First-principles data

1. BaIr2Zn3 (Cmcm): r2SCAN resistivity times mean free path along worst axis 50.3 ×10⁻¹⁶ Ω m²
2. Mg2ZnWO6 (R3): r2SCAN electrons per atom (filled shells, Zn 3d) 9.9, band centre from the valence band top (filled shells, Zn 3d) -4.35 eV, electrons per atom (filled shells, W 5d) 3.0, band centre from the valence band top (filled shells, W 5d) -4.64 eV, electrons per atom (filled shells, O 2p) 5.1, band centre from the valence band top (filled shells, O 2p) -2.58 eV
3. Am2Bi (I4/mmm): r2SCAN+rVV10 volume 32.2 Å³ per atom
4. Cs6Au3I2Br (C2/m): r2SCAN+rVV10 mean Bader basin volume (Cs) 41.0 Å³, mean Bader basin volume (Au) 52.0 Å³, mean Bader basin volume (I) 62.0 Å³, mean Bader basin volume (Br) 49.7 Å³
5. Sr2Ag4SnGe3 (P-4m2): r2SCAN volume 22.6 Å³ per atom
6. Ba2PoO5 (C2/c): r2SCAN shifted to the HSE06 gap refractive index at 589 nm (along b) 2.12, refractive index at 589 nm (at 22° from c) 2.14, refractive index at 589 nm (at 56° from a) 2.15
7. Cr5Ge3B (P6_3/mcm): r2SCAN nearest neighbours (Cr–B) 2.14 Å, nearest neighbours (Cr–Cr) 2.45 Å, nearest neighbours (Cr–Ge) 2.50 Å
8. K2BaSrI6 (R3): r2SCAN+rVV10 volume 48.9 Å³ per atom
9. ScInGe (Cmcm): r2SCAN volume 20.8 Å³ per atom
10. K2Sn(NH2)6 (R-3): r2SCAN bulk over shear modulus 2.34, longitudinal sound speed 3.22 km/s, transverse sound speed 1.68 km/s, mean sound speed 1.88 km/s, Debye temperature 252 K, minimum lattice thermal conductivity 0.74 W/(m K)
11. La5Si3C (P63/mcm): r2SCAN states at the Fermi level 0.96 per eV per atom
12. Zr7Ni10 (Cmce): r2SCAN mean interband ε2 from 800 to 2500 nm 50